{"formula": "Sc₃RhGaAl₂Sn₂", "case": "(010) slab, about 12 Å thick ({10-10} on the underlying hexagonal axes), with Mg for the outermost Sc", "xc": "HSE", "calculated Eg [eV]": 0.00}